Computed values

Task: estimate the rev-vdW-DF2 result for an ordered monolayer of the carboxylic acid C3H6O2 (R-COOH → RCOO* + ½ H2, R = ethyl) on clean copper (100) surface (5.26 molecules per square nanometre, with 2 in the computational cell) (remark: this kind of calculation missed its lab check; such changes were mostly too negative).
Answer: work function change upon coating -0.85 eV